Computed values

Calculations on Ti_Hf near the a-HfO$_{2}$/a-SiO$_{2}$ interface (layer: amorphous HfO$_{2}$, distance from interface 2: 0.4 Å, bonded atoms: 7 O) with HSE06 hybrid DFT (remark: one site in one model; this method missed its lab check) yield an isotropic 47Ti hyperfine parameter at the most spin-polarized atom in charge state -4 of 11.8 MHz.